Compound & Symmetry & System & experiment & Theory & Calculated smallest valence-to-conduction band gap at the same k-point [eV] \\
\hline
KLiS & P63/mmc & - & - & HSE03 & 3.564 \\
ordered In$_{0.2}$Ga$_{0.8}$As & I-4m2 & - & In0.2Ga0.8As (alloy, F-43m): band gap 1.13 eV (film, 300 K, direct, epitaxial single crystal on (100) GaAs, n = 1e17 to 1e18 cm-3, electroreflectance) & r2SCAN & 0.647 \\
Ga$_2$PoTe$_4$ & I4/m & - & - & DD-RSH-CAM & 1.875 \\
YScIn2N4 & R-3m & at 15 GPa & - & GW (G0W0 from r2SCAN) & 3.329 \\